Simulation summary

ordered In0.5Al0.25Ga0.25Te0.5Se0.5 (P1)
functional: PBEsol
modulus of rigidity (Hill average): 15.44 GPa
E_VRH: 38.14 GPa
maximum zone-centre vibrational frequency of the computational cell: 373.8 cm⁻¹
In2AlGaSe4–In2AlGaTe4 mixing energy (Cm endmembers as reference): 4.637 meV per atom
VRH Poisson's ratio: 0.235
longitudinal sound velocity v_l (polycrystalline): 2.832 km/s